low-density a-InGaZnO4 (ρ = 5.24 g/cm³), O atom (bonded to 2 In and 1 Ga; 2.80 Å from the defect) at an O vacancy holding one H (charge -1; as H on metal; the missing O was bonded to 1 In, 1 Ga and 1 Zn; nearest metals Zn at 1.6 Å, Ga at 2.1 Å, In at 2.7 Å, In at 3.6 Å and In at 3.7 Å) by HSE06 on r²SCAN geometries (remark: such values missed their lab check; a learned potential made the glass; metals trap two of the electrons, and in HSE06 such forms are almost never as stable as charge +1; includes a lasting rearrangement of the glass) → nuclear quadrupole coupling constant C_Q of ¹⁷O 5.62 MHz
amorphous In-Ga-Zn-O (In:Ga:Zn = 1:3:2), O atom (of a hydroxyl; neighbours Ga at 1.94 Å (which has 5 O), Ga at 2.00 Å (5 O); H at 0.971 Å; 0.97 Å from the defect) at an O vacancy holding two H (charge +2; as one H on metal and a hydroxyl; the missing O was bonded to 1 In, 1 Ga and 2 Zn; nearest metals Ga at 1.7 Å, Zn at 2.1 Å, Zn at 2.3 Å, In at 2.8 Å and Ga at 3.5 Å) by HSE06 on r²SCAN geometries (remark: such values missed their lab check; a learned potential made the glass) → nuclear quadrupole coupling constant C_Q of ¹⁷O 7.70 MHz, asymmetry η_Q of the quadrupole coupling tensor 0.61
amorphous In-Ga-Zn-O (In:Ga:Zn = 5:1:3), O atom (bonded to 4 In; 3.29 Å from the defect) at an O vacancy holding one H (charge -1; as H on metal; the missing O was bonded to 3 In and 1 Zn; nearest metals In at 1.7 Å, Zn at 2.1 Å, In at 2.5 Å, In at 2.6 Å and In at 3.4 Å) by r²SCAN (remark: such values missed their lab check; a learned potential made the glass; it may ionize in a larger cell; metals trap two of the electrons, and in HSE06 such forms are almost never as stable as charge +1) → nuclear quadrupole coupling constant C_Q of ¹⁷O 0.88 MHz, asymmetry η_Q of the quadrupole coupling tensor 0.79
amorphous In-Ga oxide (In:Ga = 1:1), O atom (of a hydroxyl; neighbours Ga at 1.87 Å (which has 4 O), Ga at 2.22 Å (4 O), In at 2.36 Å (6 O); H at 0.987 Å; 0.99 Å from the defect) at interstitial H (charge -1; as a hydroxyl; nearest metals Ga at 2.4 Å, Ga at 2.5 Å, In at 2.7 Å, In at 2.7 Å and Ga at 2.7 Å) by r²SCAN (remark: such values missed their lab check; a learned potential made the glass; metals trap two of the electrons, and in HSE06 such forms are almost never as stable as charge +1; includes a lasting rearrangement of the glass) → nuclear quadrupole coupling constant C_Q of ¹⁷O -4.97 MHz, asymmetry η_Q of the quadrupole coupling tensor 0.34
amorphous In-Ga-Zn-O (In:Ga:Zn = 1:2:1), O atom (bonded to 2 In and 1 Ga; to 1 In, 1 Ga and 1 Zn without the defect; 2.55 Å from the defect) at interstitial H (charge -1; as H on metal; nearest metals Zn at 1.6 Å, Ga at 1.8 Å, In at 3.1 Å, Ga at 3.2 Å and Ga at 3.2 Å) by HSE06 on r²SCAN geometries (remark: such values missed their lab check; a learned potential made the glass; usually not the lowest form at this charge) → nuclear quadrupole coupling constant C_Q of ¹⁷O 6.08 MHz